DFT results

We ran r²SCAN on substitutional aluminum on the nickel site in HfNiP (P-6m2) (1 in 12) and found that its cell length a is 3.738 angstrom, its cell parameter along the c axis is 3.584 angstrom, its ⟨d⟩ from the doped site to its 3 NNs is 2.273 angstrom and its relative variation of the volume per atom is 0.805 %.
We ran r²SCAN on Mg4Pt5Cu (P4/mmm) and found that its cell length a is 2.951 angstrom, its cell parameter along the c axis is 17.24 angstrom, its density is 12.56 g/cm^3, its average distance from each atom to its closest neighbor is 2.693 angstrom and its separation of the closest pair of atoms is 2.616 angstrom.
When In substituting for Sn (site 2 of 2) in Pb3Sn3Se2Te4 (C2/m) (16.7% In) is calculated with r²SCAN (remark: doubtful: the cells may differ in a second way, such as a distortion that only some of them made, so their differences needn't come from the stated change), the cell length a is 19.57 angstrom, the length of lattice vector b is 4.522 angstrom, the cell parameter along the c axis is 8.966 angstrom, the ⟨d⟩ from the doped site to its 6 NNs is 3.142 angstrom and the relative variation of the volume per atom is 0.867 %.
We ran r²SCAN on substitutional sulfur on the oxygen site (site 1 of 4) in SrGa4O7 (C2/c) (1 in 14) and found that its cell length a is 13.97 angstrom, its length of lattice vector b is 9.478 angstrom, its cell parameter along the c axis is 5.720 angstrom, its ⟨d⟩ from the doped site to its 2 NNs is 2.208 angstrom and its relative variation of the volume per atom is 5.478 %.
We ran r²SCAN on As substituting for P in Ta4CoP (I422) (1 in 4) and found that its cell length a is 6.131 angstrom, its cell parameter along the c axis is 4.946 angstrom, its ⟨d⟩ from the doped site to its 10 NNs is 2.620 angstrom and its relative variation of the volume per atom is 0.977 %.
When substitutional sulfur on the oxygen site in cubic rhenium trioxide (1 in 24) is calculated with r²SCAN, the cell length a is 3.736 angstrom, the ⟨d⟩ from the doped site to its 2 NNs is 2.259 angstrom and the relative variation of the volume per atom is -0.836 %.
When RbAgZnSe2 (C2/m) is calculated with r²SCAN, the cell length a is 6.034 angstrom, the length of lattice vector b is 13.98 angstrom and the cell parameter along the c axis is 6.640 angstrom.
When substitutional vanadium on the manganese site (4-fold site) in Mn2PdNiSb2 (R3m) (under +2% of biaxial strain in the (0001) plane ({111} on the underlying cubic axes), 12.5% V) is calculated with GGA-PBEsol, the cell length a is 4.294 angstrom, the cell parameter along the c axis is 20.41 angstrom, the ⟨d⟩ from the doped site to its 4 NNs is 2.571 angstrom and the relative variation of the volume per atom is -0.079 %.
When GeS (germanium monosulfide) (P2_1/m) is calculated with r2SCAN+rVV10, the cell length a is 4.351 angstrom, the length of lattice vector b is 3.640 angstrom, the cell parameter along the c axis is 5.623 angstrom and the β (conventional cell) is 111.2 degrees.
When Cr substituting for Fe in Ta4FeCu (P4/mcc) (1 in 4) is calculated with r²SCAN, the cell length a is 6.238 angstrom, the cell parameter along the c axis is 4.922 angstrom, the ⟨d⟩ from the doped site to its 10 NNs is 2.595 angstrom and the relative variation of the volume per atom is 0.911 %.
We ran r²SCAN on As substituting for Sn (site 3 of 8) in Sn8Ge7Si (P1) (1 in 16) and found that its cell length a is 4.310 angstrom, its length of lattice vector b is 7.465 angstrom, its cell parameter along the c axis is 14.79 angstrom, its ⟨d⟩ from the doped site to its 4 NNs is 2.599 angstrom and its relative variation of the volume per atom is -0.825 %.
When KCuC2 (P4/mmm) is calculated with HSE, the cell length a is 4.322 angstrom, the cell parameter along the c axis is 4.956 angstrom, the density is 2.273 g/cm^3, the average distance from each atom to its closest neighbor is 1.865 angstrom and the mean C NN distance is 1.242 angstrom.
When substitutional magnesium on the aluminum site (site 6 of 6) in Ga2Al6N7P (P3m1) (1 in 18) is calculated with r²SCAN, the cell length a is 3.198 angstrom, the cell parameter along the c axis is 20.89 angstrom, the ⟨d⟩ from the doped site to its 4 NNs is 2.071 angstrom and the relative variation of the volume per atom is 0.049 %.
When antiperovskite Ti3TlC is calculated with r²SCAN, the cell length a is 4.240 angstrom, the density is 7.841 g/cm^3, the average distance from each atom to its closest neighbor is 2.296 angstrom and the mean Tl–neighbor distance (12 nearest neighbors) is 2.998 angstrom. In the lab, it shows a = 4.209 Å (cubic antiperovskite).
When substitutional bromine on the sulfur site (site 2 of 2) in Zn3SSe2 (P3m1) (1 in 8) is calculated with r²SCAN, the cell length a is 3.968 angstrom, the cell parameter along the c axis is 19.43 angstrom, the ⟨d⟩ from the doped site to its 4 NNs is 2.696 angstrom and the relative variation of the volume per atom is 1.802 %.
When cubic lanthana is calculated with r²SCAN, the cell length a is 11.38 angstrom. In experiments on it, a = 11.4 Å (C-rare earth (bixbyite), not the stable form).